First-principles data

| formula | system | method | remark | energy relative to the start at s = 0.32 Å [meV per 5-atom cell] | energy relative to the start at s = 0.64 Å [meV per 5-atom cell] | energy relative to the start at s = 0.97 Å [meV per 5-atom cell] | energy relative to the start at s = 1.29 Å [meV per 5-atom cell] | energy relative to the start at s = 1.62 Å [meV per 5-atom cell] | energy relative to the start at s = 1.95 Å [meV per 5-atom cell] |
|---|---|---|---|---|---|---|---|---|---|
| α-In2Se3-type monolayer of GaInSSe2 with Se-Ga-S-In-Se stacking from the bottom | fixed-lattice homogeneous reversal starting from fourfold metal below and sixfold above, s the path length over all atoms, polar form whose fourfold metal lies below | r2SCAN+rVV10 | not checked against measurements | 12.4 | 45.5 | 95.0 | 158.5 | 234.4 | 317.7 |